Computed values

Calculations on a parallel GaS bilayer at 50% of the interlayer displacement from AbbA BccB to AbbA CaaC stacking (stacking listed bottom to top, anions in uppercase) with optB86b-vdW (remark: not checked against measurements; sensitive to the choice of valence shells) yield an energy difference ΔE from the AbbA BccB stacking order of 13.56 meV per unit cell and a vertical separation between the closest atomic planes of neighboring layers of 3.233 angstrom.
With ωB97X-D3(BJ), we obtain for the homogeneous gas-phase protolytic reaction between Zn(CH3)2 and N2H4 producing Zn(NH2NH)(CH3) and CH4 a length of the reacting Zn–C bond in the first reactant of 1.94 angstrom, a Mayer bond order in reactant 1 of the Zn–C bond involved in the reaction of 1.01, a Hirshfeld atomic charge on zinc in reactant 1 of 0.48 e, a H–N interatomic distance for the bond undergoing reaction in the second reactant of 1.02 angstrom and a Mayer bond order of the reacting H-N bond in the second reactant of 0.99.
With HSE06, we obtain for near-interface oxygen vacancy in a-Hf0.5Zr0.5O2/a-SiO2 (5.6 Å from interface 1 in a-Hf0.5Zr0.5O2, coordinated by 3 Zr) (remark: one site in one model) a net spin magnetic moment in charge state -1 of 1 Bohr magnetons, a smallest Zr-Zr interatomic distance across the vacant site (charge state -1) of 2.97 angstrom and a Hirshfeld spin population of the most spin-polarized atom, Zr, charge state -1 of 0.43 Bohr magnetons.
Calculations on the reaction SiClF3* → SiF3* + Cl* on Si-terminated NbSi2(10-12) with RPBE//rev-vdW-DF2 (remark: not checked against measurements) yield a ΔE_rxn (species adsorbed separately) of -0.55 eV.
Calculations on Mo(CO)6 adsorbed on a full inhibitor layer of isopropanol (bound by iPrOH → C3H7O* + ½ H2; 3.9 per nm²) on clean (110) facet of Mo (1.54 nm² periodic slab model) with rev-vdW-DF2//r²SCAN+rVV10 (remark: not checked against measurements) yield an adsorption energy for molecular (undissociated) adsorption, negative if favorable of -0.25 eV.
Calculations on layered hexagonal Al0.67Sc0.33N doped with 8.33 cat% In, held flat (fully relaxed, single Al28Sc16In4N48 SQS) with r²SCAN (remark: not checked against measurements) yield an energy relative to the wurtzite-type (B4) structure of 108.9 meV per formula unit.
With rev-vdW-DF2, we obtain for an ordered monolayer of the phosphonic acid C11H23O3P (R-PO(OH)2 → RPO3H* + H*, R = undec-10-enyl, H* on a surface anion) on adsorbate-free α-Al2O3(0001) (Γ = 5.11 molecules nm⁻², 1/cell) (remark: this kind of calculation missed its lab check; such tilts were far too large; protons moved, so the layer isn't quite the equation's product; includes a rearrangement of the surface) a tilt angle of the tails relative to the surface normal of 31 deg.
With ωB97X-D3(BJ), we obtain for the gas-phase protolysis Si(CH3)3(N(CH3)2) + HCOOH → Si(CH3)2(N(CH3)2)(OCHO) + CH4 a Si-O bond length in the first product (bond formed by the reaction) of 1.72 angstrom, a Mayer bond order (MBO) of the newly formed Si–O bond in the first product of 0.99, a net atomic charge of Si in the first product by Hirshfeld partitioning of 0.46 e, a length of the new hydrogen–carbon bond in the second reaction product of 1.10 angstrom and a MBO of the newly formed H–C bond in product 2 of 1.00.